Simulation summary

BaAg2Sn3 [P6/mmm] was studied in SevenNet-l3i5 (machine-learned potential), where its mean atomic volume equals 28.0 Å^3/atom.
La2MgSiS6 [R-3, no. 148] was studied in SevenNet-0 (machine-learned potential), where its ΔEf equals -1.43 eV/atom.
Within DFT (r2SCAN), AuCuFe2O4 [P-6m2] (-1.2% biaxial strain in the (0001) plane) is found to have a lattice strain Δd/d0 of the (0001) planes of 0.626 %.
RhCoRu6Sc8 [Cmmm, no. 65] (uniaxial [010] strain of +3%) was studied in PET-OMAD-S (machine-learned potential), where its energy relative to the unstrained structure equals 8.089 meV/atom and its σ (uniaxial, tension positive) equals 5.440 GPa.
Al3Cu3Ni [R3m, no. 160] was studied in vdW-DF2, where its DOS near EF (about ±0.2 eV) equals 0.426 states/eV per atom.
Within SCAN, Ba2Ga2O5 [Imma] is found to have a calculated smallest valence-to-conduction band gap at the same k-point of 1.640 eV.
Na2CuF4 [P21/c] was studied in hybrid DFT (HSE06), where its max. atomic spin moment ms equals 0.812 Bohr magnetons.
Within HLE17, HfZnO3 [R-3, no. 148] is found to have a hole effective mass (harmonic mean over directions) of 1.778 m₀.
Ni4ZrSb [F-43m, no. 216] (+2.4% biaxial strain in (001), no Poisson relaxation) was studied in HSE03, where its DOS near EF (about ±0.2 eV) equals 0.170 states/eV per atom, its spin polarization P close to the Fermi level equals 4.77 % and its max. atomic spin moment ms equals 0.484 Bohr magnetons.
Within hybrid DFT (HSE06), AlSc2BN4 [Pm, no. 6] (same cell size and shape as Ga2AlBN4) is found to have a calculated smallest valence-to-conduction band gap at the same k-point of 3.582 eV.
Within PET-OMAD-S+D3(BJ) (machine-learned potential), ordered Hf0.5Zr0.5S1.25Se0.75 [Pm, no. 6] (under +1.5% shear between [100] and [010]) is found to have an energy relative to the unstrained structure of 0.724 meV/atom and a τ_shear of 0.745 GPa.
C2H3N [P21/c, no. 14] (under 1.5 GPa) was studied in DFT-LDA (remark: doubtful), where its hole effective mass (harmonic mean over directions) equals 2.125 m₀.